Simulation summary

[ωB97M-V//PBE0-D3(BJ)] gas-phase reaction SiHMe(OEt)2 → SiH2Me(OEt) + MeCHO (remark: not checked against measurements): one-step enthalpy of the transition state relative to the reactants at 298 K = 276.6 kJ/mol, single-step barrier height in Gibbs free energy at 298 K and 1 bar = 280 kJ/mol, single-step barrier height in Gibbs free energy at 500 K and 1 bar = 282 kJ/mol, single-step barrier height in Gibbs free energy at 700 K and 1 bar = 283 kJ/mol